{"formula": "Ba3Zn2In2Ge4", "sg": "P-3m1", "xc": "DFT (r2SCAN)", "mean Bader basin volume (Ba) [Å³]": 28.6, "mean Bader basin volume (Zn) [Å³]": 21.9, "mean Bader basin volume (In) [Å³]": 25.4, "mean Bader basin volume (Ge) [Å³]": 32.0}
{"formula": "HgSbP", "sg": "P3m1", "xc": "r2SCAN+rVV10", "states at the Fermi level [per eV per atom]": 0.26}
{"formula": "Y5Pt2Ge5", "sg": "C2/m", "xc": "DFT (r2SCAN)", "electrons per atom (filled shells, Y 4d)": 2.0, "band centre from the Fermi level (filled shells, Y 4d) [eV]": -2.59, "electrons per atom (filled shells, Pt 5d)": 9.0, "band centre from the Fermi level (filled shells, Pt 5d) [eV]": -3.81, "electrons per atom (filled shells, Ge 4s)": 1.4, "band centre from the Fermi level (filled shells, Ge 4s) [eV]": -8.54}
{"formula": "V4W5Mo2", "sg": "C2/m", "xc": "DFT (r2SCAN)", "remark": "metallic, and in good metals electrons carry most of the heat", "bulk over shear modulus": 2.66, "longitudinal sound speed [km/s]": 5.48, "transverse sound speed [km/s]": 2.74, "mean sound speed [km/s]": 3.08, "Debye temperature [K]": 372, "minimum lattice thermal conductivity [W/(m K)]": 1.0}
{"formula": "Ba5Ti2As6", "sg": "Pbam", "xc": "r2SCAN+rVV10", "hole mass (along a) [m_e]": 0.65, "hole mass (along b) [m_e]": 1.1, "hole mass (along c) [m_e]": 3.8}
{"formula": "YZr2Ru3", "sg": "P4/mmm", "xc": "DFT (r2SCAN)", "colour CIELAB (L*)": 74, "colour CIELAB (a*)": 5, "colour CIELAB (b*)": 2, "colour CIELAB (C*)": 6}
{"formula": "Co5Ga3", "sg": "Cmmm", "xc": "DFT (r2SCAN)", "mean Bader basin volume (Co) [Å³]": 11.6, "mean Bader basin volume (Ga) [Å³]": 11.5}
{"formula": "La2Cu2Ga", "sg": "Immm", "xc": "DFT (r2SCAN)", "formation energy [eV/atom]": -0.3}